[DFT (PBEsol)] BaMgGa3 (I-4m2), (100) surface, 9.0 Å film: specific surface energy = 0.8 J m-2
[r2SCAN meta-GGA] In5PAs2Sb2(100) slab (Imm2, #44), film thickness 4.4 Å: specific surface energy = 0.4 J m-2
[DFT (PBEsol)] BiSb3Te6 (P21/m), (010) surface, 4.3 Å film: specific surface energy = 0.2 J m-2
[r2SCAN meta-GGA] CoFe6(0001) slab (R-3m, #166), film thickness 5.7 Å (remark: doubtful: it includes the strain energy of another functional's geometry): specific surface energy = 2.9 J m-2
[MACE-MPA-0 (machine-learned potential)] GaZn4Ba5(101) slab (P4/mmm, #123), film thickness 11.7 Å: specific surface energy = 0.5 J m-2
[LAK] LaBS3(100) slab (P2_1/m, #11), film thickness 10.0 Å (remark: doubtful: it includes the strain energy of another functional's geometry): specific surface energy = 0.3 J m-2
[HSE03] Ga2Pd3Mg3(001) slab (Cmcm, #63), film thickness 19.6 Å (remark: doubtful: it includes the strain energy of another functional's geometry): specific surface energy = 1.0 J m-2
[SevenNet-l3i5 (machine-learned potential)] SnSc3O(100) slab (P4/mbm, #127), film thickness 6.2 Å (remark: doubtful): specific surface energy = 1.2 J m-2